Computed values

monoclinic GeSi$_3$C$_3$Sn (Cm, monoclinic), +1% biaxial strain in the (100) plane / r2SCAN / atomic volume: 14.1 Å^3/atom